First-principles data

the reaction cyclo[CCCHCHCH]* → CCHCHCHC* on Ir(100); harmonic transition-state theory on optB88-vdW//rev-vdW-DF2 (remark: the same calculation in rev-vdW-DF2 missed its lab check on barriers); lg(k_fwd/s⁻¹) at 200 °C 5.8; lg(k_fwd/s⁻¹) at 300 °C 7.3; lg(k_fwd/s⁻¹) at 400 °C 8.3; log₁₀ of the backward rate constant kb (s⁻¹) at 300 °C 4.1
loss of one O atom from adsorbed HCOOH to the Mo(110) surface, leaving CHOH* and O*, at a (CH3)3CN precoverage of 1.7 per nm², periodic surface cell of 1.75 square nanometres; harmonic transition-state theory on optB88-vdW//rev-vdW-DF2 (remark: the same calculation in rev-vdW-DF2 missed its lab check on clean surfaces' barriers); lg(k_fwd/s⁻¹) at 200 °C 9.2; lg(k_fwd/s⁻¹) at 300 °C 9.9; lg(k_fwd/s⁻¹) at 400 °C 10.4; log10(k_rev/s⁻¹) at 300 °C, per site at unit coverages -1.2
the reaction Ru(CH2CHCHCH2)(PhEt)* → Ru(cyclo[C(CHCH3)CHCHCHCHCH])(CH2CHCHCH2)* + H* on Ru(0001) precovered with 1.3 PhEt per nm², 1.59 nm² cell, PhEt: ethylbenzene; harmonic transition-state theory on rev-vdW-DF2 (remark: this method missed its lab check on clean surfaces' barriers; an adsorbate's ring lies on the surface, and has nearly left its metal; may be too fast, as any rise to the separated fragments isn't counted); lg(k_fwd/s⁻¹) at 200 °C 9.1; lg(k_fwd/s⁻¹) at 300 °C 9.7; lg(k_fwd/s⁻¹) at 400 °C 10.1
RhCl(PF3)2* + Si* → Rh(PF3)2* + SiCl* on Rh(211) (4.5 Si/nm² precoverage), periodic surface cell of 1.78 square nanometres; harmonic transition-state theory on RPBE//rev-vdW-DF2 (remark: a bond is so stretched that an adsorbate may be little more than its pieces; it may split as it lands; may be too fast, as any rise to the separated fragments isn't counted); log10(kf/s⁻¹) at 200 °C, per site at unit coverages 3.8; log10(kf/s⁻¹) at 300 °C, per site at unit coverages 5.4; log10(kf/s⁻¹) at 400 °C, per site at unit coverages 6.5
reaction AlH3(N(CH3)3)* → AlH3* + N(CH3)3* on Al/Ni-terminated NiAl(110) precovered with 2.1 PF3 per nm², periodic surface cell of 0.94 square nanometres; harmonic transition-state theory on rev-vdW-DF2 (remark: this method missed its lab check on clean surfaces' barriers; only an estimate, as no saddle converged; may be too fast, as any rise to the separated fragments isn't counted); lg(k_fwd/s⁻¹) at 200 °C 5.4; lg(k_fwd/s⁻¹) at 300 °C 7.0; lg(k_fwd/s⁻¹) at 400 °C 8.1; log10 γ (reaction probability per gas-phase collision with the surface, no blocking by the layer, 300 °C) 0.0
reaction Ru(chd)(CO)3* → Ru(CO)3* + chd* on Al-terminated RuAl(100) precovered with 1.9 CH3CH(CH2)CH3 per nm², 1.61 nm² cell, chd: 1,3-cyclohexadiene; harmonic transition-state theory on optB88-vdW//rev-vdW-DF2 (remark: the same calculation in rev-vdW-DF2 missed its lab check on clean surfaces' barriers; a lower path may have been missed; DFT didn't follow the whole path; may be too fast, as any rise to the separated fragments isn't counted); lg(k_fwd/s⁻¹) at 200 °C 7.1; lg(k_fwd/s⁻¹) at 300 °C 8.2; lg(k_fwd/s⁻¹) at 400 °C 9.0